crystal; space group; functional; remark; net magnetic moment [μB per atom]; expt.
zinc orthoarsenite; Pbam, orthorhombic; r2SCAN; -; 0.00; -
YCuTe2; P3m1, trigonal; r2SCAN+rVV10; -; 0.00; -
BaZnVF7; P21/c, monoclinic; r2SCAN+rVV10; the magnetic order is undecided; 0.20; -
NdPtSn; Pnma; r2SCAN; 4f moments left out; 0.00; -
Cu4HfTe4; I-42m, tetragonal; r2SCAN+rVV10; -; 0.00; -
Ge2Te2Se; Cmc21, orthorhombic; r2SCAN+rVV10; -; 0.00; -
Sr16Ge15RuO48; Fm-3m; r2SCANh; the magnetic order is undecided; 0.03; -
Cu2Ga2SeS3; C2, monoclinic; r2SCAN; -; 0.00; -
B1 magnesium telluride; -; HSEsol; -; 0.00; -
Au3Al2; Pnma; r2SCAN; -; 0.00; -
GdYFe2O6; Pmc21, orthorhombic; r2SCAN; the magnetic order is undecided; 0.00; -
γ-nickel; -; r2SCAN; -; 0.75; saturation moment per atom 0.6 μB (fcc)
Ho8Cr7WO32; I222, orthorhombic; r2SCAN+U; 4f moments left out; 0.17; -
MgZn2As2; P-3m1, trigonal; r2SCAN+rVV10; -; 0.00; -
SnIrO4; P21/c, monoclinic; r2SCAN; -; 0.00; -
LaBiO2I2; P4mm, tetragonal; optB86b-vdW; -; 0.00; -